Cu3Au-type MnNi3, substitutional Ga on the Ni site, 1 in 24 | PBEsol | substitutional energy -0.92 eV
scandium sulfide (Sc5S2) [C2/c, monoclinic], (001) facet, 12.4 Å film | r2SCAN | work function 3.37 eV
titanium gallium carbide (Ti3GaC) [C2/m, monoclinic], (110) facet, 5.9 Å film | HSE06 | calculated Eg 0.00 eV
titanium tungsten molybdenum telluride (Ti2WMoTe8) [P-6m2, hexagonal], neutral antisite Te on the W sublattice, 48-atom cell, from the pure elements | rVV10 | formation energy 2.19 eV
CdZn5S5Se [Cm, monoclinic], substitutional P on the S site (site 1 of 5), 1 in 15 | MACE-MPA-0 (machine-learned potential) | substitutional energy 1.51 eV
Co-Ni-Cu compound Co2NiCu [R3m, rhombohedral], (11-20) facet, 4.9 Å film | r2SCAN | net magnetization 1.12 μ_B/atom
Co-Ni-In compound Co3Ni3In2 [Amm2, orthorhombic], neutral missing In atom (site 1 of 2), 32-atom cell, from the pure elements | r2SCAN | formation energy 2.28 eV
Y2RhSi2 [P4/mbm] | PET-MAD-S 1.6 (machine-learned potential) (remark: without LO-TO splitting) | maximum zone-center phonon frequency (no LO-TO splitting) 400 1/cm
Mo3VS6Se2 [P3m1, trigonal] | HSE06+D3(BJ) | DOS within ~0.4 eV of EF 0.062 states/eV per atom | DOS spin polarization near EF 30.36 % | maximum spin magnetic moment on a single atom 1.196 μB
PtPd2Te3Se3 [P3m1, trigonal], neutral missing Pd atom (site 1 of 2), 36-atom cell, from the pure elements | PBEsol | formation energy 1.93 eV
Sc-Co-Pd-Zn compound Sc4CoPd2Zn [R-3m, rhombohedral], (10-10) facet, 5.3 Å film | PET-OMat-S (machine-learned potential) | specific surface energy 1.25 J m-2
platinum silicide (Pt2Si) [I4/mmm, tetragonal], substitutional Ga on the Pt site, 12.5% Ga | r2SCAN | lattice parameter a 3.951 Å | unit-cell parameter c 6.010 Å | average bond length at the dopant site (10 nearest neighbors) 2.725 Å | ΔV/V (per-atom volumes) 1.223 %